At the DFT-r2SCAN level, Ag2MgHgF6 (space group R3) (on the lattice of Na2MgHgF6) shows a wavenumber of the lowest-lying optical phonon at the Brillouin zone centre (negative if imaginary) of -54.51 cm^-1, an average high-frequency dielectric constant of 2.897 and a long-wavelength index of refraction (isotropic average) of 1.702.

According to DFT-HSE06, CaRuCuSi$_2$ (space group I$\bar{4}$m2) has a wavenumber of the lowest-lying optical phonon at the Brillouin zone centre (negative if imaginary) of 158.1 cm^-1.

According to PET-MAD-S 1.6 (machine-learned potential), Y$_6$C$_3$Se$_2$S (space group C2/m) has a wavenumber of the lowest-lying optical phonon at the Brillouin zone centre (negative if imaginary) of 123.2 cm^-1.

According to HSEsol, Ag2TlPO4 (space group I-42m) has a wavenumber of the lowest-lying optical phonon at the Brillouin zone centre (negative if imaginary) of 24.10 cm^-1.

According to MACE-MPA-0 (machine-learned potential), W$_2$VMo (space group Fm$\bar{3}$m) has a wavenumber of the lowest-lying optical phonon at the Brillouin zone centre (negative if imaginary) of 170.1 cm^-1.

At the SevenNet-0+D3(BJ) (machine-learned potential) level, selenium dioxide (space group P4$_2$/mbc) (+0.75% shear strain between [110] and [001]) shows a wavenumber of the lowest-lying optical phonon at the Brillouin zone centre (negative if imaginary) of 30.00 cm^-1.

At the r2SCAN+D4 level, CdSbO$_2$Cl (space group P2$_1$/m) shows a wavenumber of the lowest-lying optical phonon at the Brillouin zone centre (negative if imaginary) of 76.10 cm^-1, an average high-frequency dielectric constant of 4.315 and a long-wavelength index of refraction (isotropic average) of 2.077.

According to DFT-r2SCAN, Ti$_2$SiC (space group P4/mmm) (-0.5% uniaxial strain along [100]) (remark: doubtful) has a wavenumber of the lowest-lying optical phonon at the Brillouin zone centre (negative if imaginary) of -74.65 cm^-1.